DFT results

r²SCAN shifted to the HSE06 gap predicts that GdMoO4Br (space group P-1) has a refractive index at 589 nm for light polarized at 5° to b of 1.99, an index of refraction at 589 nm along a principal axis tilted 12° from a of 2.11 and a n (λ = 589 nm, E nearly ⊥ ab) of 2.15.